Simulation summary

We ran PBEsol ΔSCF on r2SCAN+rVV10 geometries on a surface Pd atom (bonded to 9 Pd, and to O of the adsorbate; 0.1 Å above the adsorbate-free surface's top heavy atom) beside intact adsorbed iPrOH on bare (111)-oriented palladium surface (areal coverage of 0.95 per square nanometer) and found that its Pd 3d5/2 core-level binding energy (CLBE, Fermi-level reference, aligned to one measured peak) is 334.92 eV and its Pd 3d5/2 CLS relative to the substrate component is -0.17 eV.